DFT results

Task: estimate the r²SCAN result for Sc2Hf2BiSb (I4mm, no. 107).
Answer: d_NN(Hf–Hf) 2.96 Å, nearest-neighbour Sc–Sb distance 2.96 Å and nearest-neighbour Sc–Bi distance 3.00 Å

Q: What does r²SCAN give for LaZnAl3 (I-4m2, no. 119)?
A: The d_NN(Al–Al) is 2.56 Å, the nearest-neighbour Zn–Al distance is 2.61 Å and the nearest-neighbour La–Al distance is 3.33 Å.

Q: What does r²SCAN give for LaRh2PdGa4 (R-3m, no. 166)?
A: The nearest-neighbour Rh–Ga distance is 2.54 Å, the nearest-neighbour Pd–Ga distance is 2.59 Å and the nearest-neighbour La–Ga distance is 3.11 Å.

Task: estimate the r2SCAN+rVV10 result for Tl2Y2Te3S (P3m1).
Answer: nearest-neighbour Y–S distance 2.79 Å, nearest-neighbour Y–Te distance 3.05 Å, nearest-neighbour Tl–S distance 3.34 Å and nearest-neighbour Tl–Te distance 3.38 Å

Q: What does r²SCAN give for NaAcPdO3 (Immm)?
A: The nearest-neighbour Pd–O distance is 2.04 Å, the nearest-neighbour Na–O distance is 2.33 Å and the nearest-neighbour Ac–O distance is 2.61 Å.

Q: What does r²SCAN give for AuZn (I41/amd)?
A: The nearest-neighbour Au–Zn distance is 2.70 Å.

Task: estimate the r²SCAN result for Sc6Ge2PS3 (C2/m, no. 12).
Answer: nearest-neighbour Sc–P distance 2.63 Å, nearest-neighbour Sc–Ge distance 2.65 Å and nearest-neighbour Sc–S distance 2.66 Å

Q: What does r²SCAN give for K2NpTa3O12 (R-3m)?
A: The nearest-neighbour Ta–O distance is 1.96 Å, the nearest-neighbour Np–O distance is 2.01 Å and the nearest-neighbour K–O distance is 3.02 Å.

Q: What does r2SCAN+rVV10 give for Nb2S2IBr (Imm2)?
A: The nearest-neighbour Nb–S distance is 2.38 Å, the nearest-neighbour Nb–Br distance is 2.82 Å and the nearest-neighbour Nb–I distance is 2.98 Å.

Task: estimate the r2SCAN+rVV10 result for C14H10Br2CoN2S2 (P2/c).
Answer: nearest-neighbour H–C distance 1.08 Å, nearest-neighbour N–C distance 1.31 Å, d_NN(C–C) 1.38 Å, nearest-neighbour C–S distance 1.71 Å, nearest-neighbour N–Co distance 2.00 Å and nearest-neighbour Co–Br distance 2.37 Å

Task: estimate the r²SCAN result for Rh2ZnSi (P4/mmm, no. 123).
Answer: nearest-neighbour Rh–Si distance 2.47 Å and nearest-neighbour Rh–Zn distance 2.67 Å

Task: estimate the r²SCAN result for HfTaAs (Pnma, no. 62).
Answer: nearest-neighbour Ta–As distance 2.60 Å and nearest-neighbour Hf–As distance 2.75 Å

Q: What does r2SCAN+U give for NpBrCl2 (Cc, no. 9)?
A: The nearest-neighbour Np–Cl distance is 2.75 Å and the nearest-neighbour Np–Br distance is 2.91 Å.

Task: estimate the r2SCAN+rVV10 result for Cs6WAs4 (P63mc, no. 186).
Answer: nearest-neighbour W–As distance 2.39 Å and nearest-neighbour Cs–As distance 3.55 Å

Task: estimate the r²SCAN result for Sr2Cu4AuGe3 (P-4m2, no. 115).
Answer: nearest-neighbour Cu–Ge distance 2.44 Å, nearest-neighbour Cu–Au distance 2.55 Å and nearest-neighbour Sr–Cu distance 3.28 Å

Task: estimate the r²SCAN result for CaSn3(P2O7)2 (P21/c).
Answer: nearest-neighbour P–O distance 1.50 Å, nearest-neighbour Sn–O distance 2.09 Å and nearest-neighbour Ca–O distance 2.30 Å